Calculated properties

With DFT (r2SCAN), we obtain for a Be–Si defect pair (Be_Al–Si_Al) in AlN (charge +1, Cs symmetry, atom: the defect's Si, with 4 N as neighbours) a highest local vibrational mode (LVM) frequency with only this atom allowed to move of 552 cm⁻¹, an Einstein wavenumber along the intermediate principal axis (all other atoms fixed) of 549 cm⁻¹ and an Einstein-oscillator wavenumber ν̃_E for one atom vibrating along its axis of smallest force constant in an otherwise rigid lattice of 543 cm⁻¹. Calculations on In on Sn's site next to N on O's site in rutile SnO2 (space group P42/mnm) (charge +3, C1 symmetry, atom: the defect's N, with 2 O and 1 In as neighbours) with DFT (r2SCAN) yield a highest local vibrational mode (LVM) frequency with only this atom allowed to move of 847 cm⁻¹, an Einstein wavenumber along the intermediate principal axis (all other atoms fixed) of 696 cm⁻¹ and an Einstein-oscillator wavenumber ν̃_E for one atom vibrating along its axis of smallest force constant in an otherwise rigid lattice of 357 cm⁻¹. With DFT (r2SCAN), we obtain for B on Ga's site in wurtzite GaN (space group P63mc) (charge +1, C3v symmetry, atom: the defect's B, with 3 N as neighbours) a highest local vibrational mode (LVM) frequency with only this atom allowed to move of 796 cm⁻¹, an Einstein wavenumber along the intermediate principal axis (all other atoms fixed) of 784 cm⁻¹ and an Einstein-oscillator wavenumber ν̃_E for one atom vibrating along its axis of smallest force constant in an otherwise rigid lattice of 597 cm⁻¹. Calculations on a Be–H defect pair (Be_Ga–H_i) in GaSb (charge 0, C3v symmetry, atom: the defect's H, with 1 Be and 1 Sb as neighbours) with DFT (r2SCAN) yield a highest local vibrational mode (LVM) frequency with only this atom allowed to move of 1819 cm⁻¹.